Calculated properties

* rhombohedral GaTe in R3m: PET-MAD-S 1.6+D3(BJ) (machine-learned potential) lowest optical-branch frequency at the BZ center (negative for an imaginary mode) 48.44 cm⁻¹
* Bi2ScAlO6 in P4/mmm: r²SCAN E_f -2.17 eV atom⁻¹